Calculated properties

PET-OMAD-S (machine-learned potential) run on Pd2MgCu3 (space group P4/mmm) finished: ΔHf = -0.14 eV/atom
PET-MAD-S 1.6 (machine-learned potential) run on Ga2Al2As3Sb (space group Fmm2) finished: ΔHf = -0.44 eV/atom